First-principles data

r2SCAN predicts that the (11-20) surface of ScVO3 (R-3) (5.1 Å film) has a surface energy σ of 1.51 J/m2. r2SCAN predicts that the (100) surface of MgZn2Al2 (I4/mmm) (11.6 Å film) has a work function of 4.36 eV. r2SCAN+D3(BJ)-ATM predicts that a neutral Zn-on-Zr antisite in Zr4ZnGa (P4/mcc) (24-atom cell) (remark: doubtful: the average over energy may be far from the value at the Fermi level itself, and can even change the other way) has a density of states within about 0.4 eV of the Fermi energy of 0.985 states/eV per atom. BLYP predicts that substitutional Ag on the Ru site in RuPt (R-3m) (1 in 16) has a density of states within about 0.4 eV of the Fermi energy of 1.257 states/eV per atom.